DFT results

The C_B-V_B associate in h-boron nitride [P6₃/mmc] (at the measured lattice, charge 0, spin 1, about Cs symmetry, nucleus: B with 3 N at 1.39 to 1.47 Å, 3.95 Å from the atom with the most spin) was studied in HSE06 hybrid DFT (remark: not fully relaxed; in a test radical the isotropic part was over 25% off the all-electron value), where its a_iso(¹¹B) equals -6.45 MHz and its dipolar hyperfine coupling T of ¹¹B (A∥ = a_iso + 2T) equals 3.33 MHz.